With r2SCAN+rVV10, we obtain for monoclinic CsAsTe₂ (P2₁/c, No. 14) a density of 5.01 g/cm³, an energy above competing phases of 32 meV/atom and a cohesive energy of 2.76 eV/atom.